Within RPBE on r2SCAN geometries, Ta diffusing by the vacancy mechanism in AlNi [Pm-3m, No. 221] (on Ni's site, paired with a vacancy of Ni) (remark: not checked against measurements; an upper bound; activation energies built on it missed their lab check) is found to have a migration barrier (in all three dimensions) of 2.40 eV and a top of the highest hop in which the guest moves (above the lowest guest-vacancy pair) of 1.51 eV.
Cd on Si's site in diamond cubic Si [Fd-3m] (charge -1, spin 1/2, about Cs symmetry, nucleus: Si with 4 Si at 2.36 Å, 3.72 Å from the atom with the most spin, mean of 2 alike) was studied in r2SCAN on HSE06 geometries (remark: sensitive to the k-mesh), where its net spin on the atom (in its Voronoi cell) equals 0.035 electrons.
Within transition-state theory on RPBE//r2SCAN+rVV10, the reaction O-HfI3* + H2O → O-HfI2(OH)* + HI (co-reactant's ligand exchange; following O-H* + HfI4 → O-HfI3* + HI; the grafted Hf is bonded to two O and one OH of the surface) on hydroxylated m-HfO₂(-111) (2.3 terminal OH nm⁻², 2.3 bridging OH nm⁻²) (1.31 nm² cell) (remark: r2SCAN+rVV10 missed its lab check on barriers; the barrier may be largely the molecule's release from another site; the products lie above the transition state) is found to have a log10 of the rate of crossing the barrier in s⁻¹ (from the gas at 1 Torr, per free site, 400 °C) of 0.3, a log10 of the rate constant of crossing the barrier in s⁻¹ (from the adsorbed state, 100 °C) of -2.6, a log10 of the rate constant of crossing the barrier in s⁻¹ (from the adsorbed state, 200 °C) of 0.8, a log10 of the rate constant of crossing the barrier in s⁻¹ (from the adsorbed state, 300 °C) of 3.1 and a log10 of the rate constant of crossing the barrier in s⁻¹ (from the adsorbed state, 400 °C) of 4.7.
Within ωB97M-V//ωB97X-D3(BJ), the gas-phase dissociation ZrCl3(NEtMe)⁺ → ZrCl2(NEtMe)⁺ (rearranged) + Cl (remark: not checked against measurements) is found to have a dissociation energy at 0 K of 3.17 eV.
the reaction of adsorbed N(CH₃)₂ with adsorbed H₂O to form adsorbed HN(CH₃)₂ and OH on W(110) was studied in harmonic transition-state theory on RPBE//rev-vdW-DF2, where its log10 of the forward rate constant in s⁻¹ (200 °C, per site at unit coverages) equals 8.8, its log10 of the forward rate constant in s⁻¹ (300 °C, per site at unit coverages) equals 9.4, its log10 of the forward rate constant in s⁻¹ (400 °C, per site at unit coverages) equals 9.9 and its log10 of the backward rate constant in s⁻¹ (300 °C, per site at unit coverages) equals 5.7.
inward migration of atomic oxygen at the (100) surface of palladium (1.6 O atoms/nm², from its most stable site on the surface to that up to 2.15 Å deep) was studied in rev-vdW-DF2, where its overall barrier (without zero-point energy) equals 1.35 eV, its zero-point correction to the barrier equals 0.01 eV and its rate prefactor (300 °C) equals 2.9e+12 s⁻¹.
Within DFT-HSE06, Ga on Ti's site in rutile TiO2 [P42/mnm] is found to have a distance from the Ga atom to its nearest neighbour, O (charge +1) of 1.86 Å, a displacement of the Ga atom from the lattice site (charge +1) of 0.28 Å, a distance from the Ga atom to its nearest neighbour, O (charge -1) of 1.98 Å and a displacement of the Ga atom from the lattice site (charge -1) of 0.00 Å.
single V atom on free-standing monolayer 1H-TaS₂ with a single Ta vacancy (where it lands) was studied in rev-vdW-DF2 (remark: the same calculation in r2SCAN+rVV10 missed its lab check), where its distance from the sheet's mid-plane equals 0.00 Å.
Within RPBE, the hcp Ru Σ13 (31-40)[0001] symmetric tilt grain boundary containing W (one solute atom per 0.83 nm²) (remark: only its sign in r2SCAN was checked against measurements; the host has moments that may be an artifact) is found to have a Rice-Wang change in the work of separation per solute atom (negative if embrittling) (solute at its most stable site on either fracture surface) of -0.06 eV.
gaseous Al(acac)3 (name: tris(acetylacetonato)aluminium) was studied in PBE0-D3(BJ)//ωB97X-D3(BJ) (remark: not checked against measurements), where its vertical ionization energy equals 7.68 eV, its adiabatic ionization energy equals 7.52 eV, its adiabatic electron affinity equals 0.10 eV and its anion vertical detachment energy equals 0.53 eV.
Within r2SCAN+rVV10//rev-vdW-DF2, bond cleavage in adsorbed CH₃C yielding CH₂C* + H* on the Mo/Si termination of tetragonal MoSi₂(110) (remark: not checked against measurements) is found to have a reaction energy (each species adsorbed separately) of 0.40 eV.
Within PBE0-D3(BJ), the gas-phase reaction MoOCl3 → MoOCl2 + Cl is found to have a Mo-Cl distance to the leaving ligand in the reactant of 2.248 Å, a total Wiberg-Mayer bond order to the leaving ligand of 0.91, a relaxed force constant of the bond that breaks of 267 N/m, a Bader charge on the leaving ligand in the reactant of -0.49 e and an electronic dissociation energy to unrelaxed fragments of 394 kJ/mol.